DFT results

| Formula | Space group | Case | Theory | Remark | Result |
|---|---|---|---|---|---|
| Ta(110) with Bi in a quarter of its top layer | - | - | r2SCAN+rVV10 | the added element's arrangement is assumed | d-band center of surface-layer Ta relative to the Fermi level 1.09 eV |
| α-cristobalite SiO2(101) slab bearing 4.9 single silanols (≡Si-OH) per square nanometer of surface | - | band of the rock of CH3 bonded to N (the 3rd highest in wavenumber of 3 such; 2 modes per cell) at the reacting site after the step O-Hf(C5H5)(NMe2)2* → O-HfH(C5H5)(NMe2)* + MeN=CH2 (earlier: HfCp(NMe2)3 binds at O-H and loses NMe2 as HNMe2), 1.6 nm² supercell | r2SCAN+rVV10 | such values missed their lab check in r2SCAN+rVV10; the product may have lower forms | intensity-weighted mean harmonic frequency 1081 cm⁻¹; ω_harm (D in place of H) 831 cm⁻¹ |
| gas-phase reaction IrCp(CO)(PMe3) → IrCp(CO) + PMe3 | - | - | CCSD(T)//PBE0-D3(BJ) | not checked against measurements; a ground state's spin is unsure | bond-breaking enthalpy at 298 K 311.6 kJ mol⁻¹ |
| the gas-phase dissociative ionization e⁻ + GaH2(NHMe) → GaH(NHMe) + H⁺ + 2 e⁻ | - | - | B2GP-PLYP-D3(BJ)//ωB97X-D3(BJ) | not checked against measurements | minimum energy thermochemically required for the reaction at 0 K 16.99 eV |
| a-InGaZnO4 (cooling rate 3 K/ps) | - | O atom (neighbours Zn at 1.95 Å (which has 4 O), In at 2.01 Å (4 O), In at 2.09 Å (5 O)), non-defective cell, melt-quench realization 2, spectrum broadened by 1 eV, photon energies calibrated using the experimental ZnO peak | LAK with a full core hole on r2SCAN geometries | not checked against measurements; a learned potential made the glass | absolute height of the 1st of 2 peaks in the oxygen K-edge absorption spectrum 0.99 Mb; O K-edge XANES peak height (absolute cross section, 2nd of 2 peaks) 0.63 Mb |
| O impurity at an interstitial site in the Σ75 asymmetric GB of fcc Rh, θ = 52.2°, (3 -4 0)/(2 -11 10) | - | ML-potential energy ranking 2 of 164 (1 = lowest energy), solute loading 0.92 atoms per nm² | RPBE | not checked against measurements; the solute changed the boundary's structure | segregation energy relative to the most stable bulk Rh site (negative = bound) -1.62 eV |
| one Rh atom on suspended single-layer 1H-WS2 with one O substituting for S on the upper side | - | - | rev-vdW-DF2 on r2SCAN+rVV10 geometries | the same calculation in r2SCAN+rVV10 missed its lab check | depth of the deepest binding site below the free-atom energy (positive if bound) 2.99 eV; saddle-point energy for permeation relative to the free atom 1.79 eV; ΔE at the most stable site, relative to an adatom on the defect-free sheet 0.00 eV; energy relative to an adatom on the pristine sheet at the transition state for passing through 4.78 eV |
| strontium gold silicide SrAuSi3 | I4mm | structure optimized with r2SCAN | LAK + Boltzmann transport with a constant mean free path | not checked against measurements | Δρ⊥/ρ0 (orbital, averaged over three axes, Bλ = 100 T·nm) 1.4 %; Δρ⊥/ρ0 (orbital, averaged over three axes, Bλ = 1000 T·nm) 21 %; three-axis-averaged longitudinal orbital magnetoresistance at Bλ = 100 T·nm 0.73 %; three-axis-averaged longitudinal orbital magnetoresistance at Bλ = 1000 T·nm 5.1 % |
| HfF4 in the amorphous phase | - | reaction HfH* + F* + SiH4(g) → HfH2* + SiH3F(g) at a top Hf atom (originally bonded to 6 F), surface unit cell of 1.39 nm² | ωB97M-V//r2SCAN+rVV10 | not checked against measurements; one site of one small amorphous model | ΔE_rxn for the ligand-uptake step 0.81 eV |
| reactant complex of the gas-phase oxidative addition Ru(PhEt) + H2O → RuH(PhEt)(OH) | - | triplet; PhEt: ethylbenzene | PW6B95-D3(BJ)//ωB97X-D3(BJ) (ωB97X-V for some structures) | not checked against measurements | enthalpy minus the summed enthalpies of the isolated reactants, all at 298 K -44.3 kJ mol⁻¹ |
| zinc monoxide (ZnO) | P6_3mc | WZ, (10-10)[0001] shear loading, other σij = 0 | r2SCAN | past the first instability in r2SCAN | elastic strain energy per atom at a shear strain of 31.5% 137.6 meV/atom; elastic strain energy per atom at a shear strain of 32.6% 145.6 meV/atom; elastic strain energy per atom at a shear strain of 35% 163.8 meV/atom |
| fluorine-passivated β-Ga2O3(010) with 11.6 fluorine atoms per nm² | - | reaction Ga* + 3 F* + 2 HCOOH(g) → Ga vacancy + GaF(HCOO)2(g) + 2 HF(g) at a top Ga atom (originally bonded to 3 F and 2 O), surface unit cell of 1.37 nm² | r2SCAN+rVV10 | this method missed its lab check on which materials etch; the surface is metastable, as it has a lower form | energy change of the overall reaction per etched atom 4.36 eV |
| perovskite-phase SrTiO3 with La occupying 1 of the Sr sites and N occupying 1 of the O sites in 8 formula units | - | most stable configuration found, fully relaxed, C2 symmetry, pseudocubic a ≤ b ≤ c | LDA | the same calculation in r2SCAN+rVV10 missed its lab check; functionals disagree on whether it's polar; the cell is polar, so this may be a frozen ferroelectric's response; omits the quantum motion that keeps real SrTiO3 non-polar | soft-mode wavenumber along a 102 cm⁻¹; soft-mode wavenumber along b 102 cm⁻¹; frequency of the soft mode polarized along c 65 cm⁻¹; soft-mode share of the a-axis lattice permittivity 0.29; soft-mode share of the b-axis lattice permittivity 0.29; soft-mode fraction of the ionic dielectric tensor component ε_ion,cc 0.55 |
| α-AlF3(01-12) plus one AlF3 unit | - | reaction AlH* + 2 F* → AlHF2(g) at the added Al atom (originally bonded to 5 F), surface unit cell of 1.92 nm² | RPBE//r2SCAN+rVV10 | not checked against measurements | desorption energy of the volatile etch product 1.76 eV |
| the gas-phase ion-pair formation e⁻ + SiCl2(OSiH3) → SiCl(OSiH3)⁺ + Cl⁻ + e⁻ | - | - | PBE0-D3(BJ)//ωB97X-D3(BJ) | not checked against measurements | minimum energy thermochemically required for the reaction at 0 K 8.35 eV |
| amorphous Al2O3 surface with an OH density of 7.2 nm⁻² | - | reaction OH* + aniline → NHPh* + H2O, in-plane cell area 1.11 nm², pressure of the gas 10 Pa | transition-state theory on r2SCAN+rVV10 | this method missed its lab check on sticking probabilities; one patch of a glass that a learned potential made; the slab has a lower form | Arrhenius activation energy for reaction from the adsorbed state (250 °C) 1.44 eV; log10(A / s⁻¹) for the reaction from the adsorbed state at 250 °C 12.6; log10 of the first-order rate constant for reaction of the adsorbed species, in s⁻¹, at 250 °C -1.3; log kb (base 10, backward reaction, s⁻¹) at 250 °C 8.5; log10 γ (γ = reaction probability per collision) at 250 °C -6.7 |
| an isolated pair of neutral H and In atoms | - | lowest electronic state found, relative to the separate atoms | scalar-relativistic CCSD(T) | not checked against measurements | pair interaction energy at an interatomic distance of 0.6 Å 64.41 eV; pair interaction energy at an interatomic distance of 0.7 Å 38.69 eV; pair interaction energy at an interatomic distance of 0.8 Å 23.76 eV; pair interaction energy at an interatomic distance of 0.9 Å 14.42 eV; pair interaction energy at an interatomic distance of 1 Å 8.329 eV; pair interaction energy at an interatomic distance of 1.1 Å 4.283 eV |
| Ni4 cluster adsorbed on monolayer MoSe2 | - | no reaction with the surface | r2SCAN+rVV10 | this method missed its lab check; rests on an intact structure that is metastable against reacting with the surface | energy of the heaped or upright form less the flat-lying form -0.50 eV |
| amorphous InGaZnO_x (In/Ga/Zn molar ratio 1/2/1) | - | O atom (bonded to 2 In and 2 Ga at 1.90 to 2.47 Å), sample 3, generated by quenching, no defect introduced | r2SCAN | such values missed their lab check; a learned potential made the glass | C_Q(¹⁷O) 3.27 MHz; EFG tensor asymmetry 0.53 |
| reaction Ti(N(CH3)2)2Cl* + AlH3Cl* → TiH(N(CH3)2)2Cl* + AlH2Cl* on Al-terminated γ-TiAl(110) | - | - | rev-vdW-DF2 | this method missed its lab check; a bond is so stretched that an adsorbate may be little more than its pieces | reaction barrier referenced to the separately adsorbed reactants 0.34 eV |
| reaction SO2H2(g) + e⁻ → S(O)H2⁺(g) + O(g) + 2e⁻ | - | - | r2SCAN-D4//ωB97X-D3(BJ) | not checked against measurements | minimum energy thermochemically required for the reaction at 0 K 14.36 eV |
| amorphous MoO3 with 4.1 OH per nm² (a model of molybdenum's native oxide) | - | MoO2Cl2 adsorbed on a full inhibitor layer of butylphosphonic acid (bound by BuPO3H2 + OH* → PC4H10O3* + H2O; 3.4 per nm²), less one molecule per cell,, 1.46 nm² cell | HSE06-D3(BJ)//r2SCAN+rVV10 | not checked against measurements; one patch of a glass that a learned potential made; the reference layer relaxed to a lower form | molecular adsorption energy (negative if bound) -0.82 eV |
| Σ7 (0001) twist grain boundary in hcp Zr | - | - | PBEsol | not checked against measurements | work of separation of the interface 3.23 J/m² |
| ligand substitution in water (SO4²⁻ + [Bi(H2O)8]³⁺ ⇌ [Bi(SO4)(H2O)6]⁺ + 2 H2O) | - | ligand, in any protonation state: sulfate | ωB97M-V/SMD//B3LYP-D4 with 12 explicit outer waters plus a DLPNO-CCSD(T) correction found without them | the same calculation in ωB97M-V/SMD missed its lab check; the method's mean absolute error on like measurements is 2.3 log units | binding constant expressed as log10 K at 25 °C 8.7 |